| compound | space group | case | theory | remark | result |
|---|---|---|---|---|---|
| NiWN₂ | P6₃/mmc | - | DFT (r2SCAN) | - | mean atomic volume 10 Å³ per atom |
| Na₂AlNbO₅(110) | Ima2 | - | DFT (r2SCAN) | may be polar | γ_surf 1.9 J m-2 |
| Sc₂SnSe₄ | Pnma | - | r2SCAN+rVV10 | - | mean atomic volume 25 Å³ per atom |
| SnBi8Se | R-3m | - | r2SCAN+rVV10 | - | mass density 9.65 g cm⁻³; decomposition energy ΔE_d (compound minus competing phases) 96 meV per atom; energy of cohesion 2.65 eV/atom; density of states at the Fermi energy 0.12 per eV per atom |
| zinc-blende BeS | F4̄3m | - | r2SCAN's harmonic phonons, and in part a learned potential's expansion of a structure that it relaxed and DFT didn't | - | zero-point renormalisation (ZPR) of the bandgap using r2SCAN phonons -185 meV; band gap renormalization at 300 K relative to the static lattice (r2SCAN phonons) -228 meV; rate of band-gap change with temperature around 300 K, using r2SCAN lattice dynamics -0.284 meV/K |
| TiMo₄N₃ | P2₁/m | - | isotropic Eliashberg theory in PBEsol | - | isotropic Eliashberg T_c 9.6 K |
| Ra₂LaHg₂Zn | P4/mmm | - | DFT (r2SCAN) | - | formation energy -0.4 eV/atom |
| Ca₂AuP(111) | Fm3̄m | - | DFT (r2SCAN) | - | γ_surf 0.7 J m-2 |
| MgMoO₄ | R3̄c | - | DFT (r2SCAN) | - | elastic shear modulus 33 GPa; Young's modulus (Y) 87 GPa |
| LiPtRhO₄ | Imma | - | DFT (r2SCAN) | - | elastic shear modulus 55 GPa; Young's modulus (Y) 144 GPa |
| BePd₂S₃ | I4̄m2 | - | DFT (r2SCAN) | - | mean atomic volume 17 Å³ per atom |
| ScSbO4 | Cmmm | temperature: 300 | Boltzmann equation in the hybrid HSE06 | - | average lattice thermal conductivity at 300 K from the Boltzmann transport equation (HSE06) 34.22 W/mK; lattice thermal conductivity along the least conductive direction at 300 K (BTE, HSE06) 18.91 W/mK; ratio of maximum to minimum directional lattice thermal conductivity at 300 K from the Boltzmann transport equation with HSE06 2.80; mean relative phonon linewidth at 300 K (BTE, HSE06) 0.90 %; relative coherence contribution to the lattice thermal conductivity at 300 K (BTE, HSE06) 1.00 % |
| BeGeN₂ | Pmc2₁ | carriers: holes | PBEsol, with HSE06's band energies | - | hole mobility μ_h along the most favorable axis, calculated with full matrix elements 270 cm2/V·s; hole mobility weighted by the density-of-states effective mass to the power 3/2 180 cm2/V·s; τ_m (holes) 76 fs; magnitude of the Seebeck coefficient at a hole concentration of 10¹⁸ cm⁻³ in that model 460 μV K⁻¹; relative contribution of acoustic modes to the resistivity of holes, to the nearest 5% 25 %; hole density-of-states effective mass (HSE06 bands) 1.18 m0 |
| ordered NaInSb₃.₅As₀.₅ | P2₁/m | - | DFT (r2SCAN) | - | mass density 5.17 g cm⁻³; decomposition energy ΔE_d (compound minus competing phases) 12 meV per atom; energy of cohesion 2.55 eV/atom |
| KHo2CuO4 | P-3m1 | - | DFT (r2SCAN) | - | strongest IR peak position 273 1/cm; band strength A of the most intense infrared absorption 3021 km/mol per formula unit; summed intensity of all IR-active modes per unit volume 36.46 km/mol per Å³; relative contribution of the strongest band to the total infrared intensity 67 %; highest Γ-point phonon frequency without LO–TO splitting 703 1/cm |
| CdZnS2 | Pna21 | - | r2SCAN with the gap of HSE06, with independent particles | - | maximum principal long-wavelength index of refraction 2.30; E_0 (Wemple-DiDomenico model) 6.6 eV |